Calculated properties

1. Ag1 Al5 Nb1 W2 (space group C2), biaxially strained by +1% in the (100) plane: WC theoretical bandgap 0.00 eV
2. Ag1 Mn1 Pd4 (space group P1̄): hybrid DFT (HSE06) theoretical bandgap 0.00 eV